Simulation summary

Mo7Ti (space group P4/mmm) was studied in DFT-PBEsol, where its density of states within about 0.2 eV of the Fermi level equals 0.508 states/eV per atom.